DFT results

formula, case, functional, remark, BE(Ge 3d5/2) relative to E_vac of the surface prior to adsorption (single-line experimental calibration) [eV], XPS chemical shift of Ge 3d5/2 from the substrate component [eV]
"Ge(100)-p(2×2) (clean, buckled dimers)", "surface Ge atom (bonded to 2 Ge, and to N of the adsorbate; 0.2 Å above the adsorbate-free surface's top heavy atom) beside reacted NH (inserted into a surface Ge-Ge bond), adsorbed at a surface density of 0.78 × 10¹⁴ per cm²", PBEsol ΔSCF on r2SCAN+rVV10 geometries, a 3p hole stands in for the 3d one; other products may be lower, 33.74, -0.09